First-principles data

| Compound | System | Functional | Remark | Mean length of the bonds involved in the stretch [angstrom] |
|---|---|---|---|---|
| adsorbate-free Si(100) with tilted dimers in a p(2×2) arrangement | band of the antisymmetric C-H stretch of CH2 bonded to C and N (the higher in wavenumber of 2 such; one mode per cell) at the reacting site after the step Hf(NEtMe)4 → Hf(NEtMe)3* + NEtMe*, 1.2 nm² cell | rev-vdW-DF2 | the product may have lower forms | 1.106 |